First-principles data

PET-OMAD-S (machine-learned potential) gives the (100) surface of orthorhombic ordered ZnS0.4Se0.4Te0.2 [Imm2] (film thickness 8.0 Å) a surface formation energy of 0.37 J/m^2.

GGA-PBEsol gives the (110) surface of half-Heusler PtTiGe (film thickness 6.3 Å) a surface formation energy of 2.17 J/m^2.

rSCAN predicts that the (11-20) surface of trigonal AlWN2 [P3m1] (film thickness 4.5 Å) (remark: doubtful: it includes the strain energy of another functional's geometry) has a surface formation energy of 1.67 J/m^2.

PET-OMat-S (machine-learned potential) predicts that the (010) surface of ZrTiS4 [P21/m] (5.5 Å film) has a surface formation energy of 0.64 J/m^2.

GGA-PBEsol predicts that the (010) surface of orthorhombic Al2GaAs3 [Imm2] (film thickness 12.1 Å) has a surface formation energy of 0.83 J/m^2.

PET-OMat-S (machine-learned potential) gives the (11-20) surface of MnHgTe2 [R3m] (4.5 Å film) (remark: not the ground state) a surface formation energy of 0.18 J/m^2.

GGA-PBE gives the (10-11) surface of Ni2Cu3 [R-3m] (6.5 Å film) a surface formation energy of 1.88 J/m^2.

GGA-PBE predicts that the (010) surface of monoclinic InCu2LaO4 [C2/m] (film thickness 3.6 Å) has a surface formation energy of 0.50 J/m^2.

SevenNet-l3i5 (machine-learned potential) predicts that the (100) surface of tetragonal TiSrBaO4 [I4mm] (film thickness 5.9 Å) has a surface formation energy of 1.01 J/m^2.

SevenNet-l3i5 (machine-learned potential) gives the (0001) surface of quartz (silicon dioxide) [P3_121] (film thickness 9.1 Å) a surface formation energy of 2.19 J/m^2. Experiment gives SiO2 (quartz, P3121) a mean surface energy of 0.78 J/m² (powder).

GGA-PBE predicts that the (001) surface of monoclinic GaInO3 (film thickness 17.7 Å) (remark: doubtful: it includes the strain energy of another functional's geometry) has a surface formation energy of 1.28 J/m^2.

GGA-PBEsol predicts that the (11-20) surface of rhombohedral Ga2CO [R3m] (film thickness 8.2 Å) has a surface formation energy of 1.27 J/m^2.

SevenNet-0 (machine-learned potential) predicts that the (100) surface of Ag2SnTe3 [Imm2] (6.8 Å film) has a surface formation energy of 0.15 J/m^2.

PET-OMat-S (machine-learned potential) gives the (11-20) surface of rhombohedral Hf2NP [R-3m] (film thickness 3.4 Å) a surface formation energy of 1.26 J/m^2.

GGA-PBE gives the (100) surface of orthorhombic NiIrTi2Ge2 [Pmn2_1] (film thickness 7.7 Å) a surface formation energy of 1.96 J/m^2.

GGA-PBE gives the (010) surface of WCrGe2Si2 [Amm2] (4.6 Å film) (remark: doubtful) a surface formation energy of 1.70 J/m^2.